First-principles data

Task: estimate the LMBJ result for BiScO4 (space group Cmmm) (at 4 GPa).
Answer: harmonic average of the effective mass of holes over crystal directions 2.043 m_0

Q: What does SG4 give for InAlAgLiS4 (space group I-4) (+2.25% shear strain between [001] and [100]) (remark: doubtful)?
A: The harmonic average of the effective mass of holes over crystal directions is 1.537 m_0.

Task: estimate the MN12-L result for Nb2SrSe6 (space group P-31m).
Answer: harmonic average of the effective mass of holes over crystal directions 0.487 m_0 and optical transition energy (median) 2.345 eV

Q: What does LDA give for Hf6N6TeS2 (space group P-31m) (remark: doubtful)?
A: The harmonic average of the effective mass of holes over crystal directions is 0.399 m_0.